Calculated properties

r2SCAN run on GdHg (Pm-3m, #221) finished: energy of formation = -0.55 eV per atom